Calculations on As substituting for Si at the Σ5 (310)[001] symmetric tilt grain boundary in fluorite CoSi2 (substituting on the most open Si site, one solute atom per 0.89 nm²) with r2SCAN (remark: not checked against measurements) yield a segregation energy from a substitutional site in bulk CoSi2 (negative if bound) of -0.73 eV.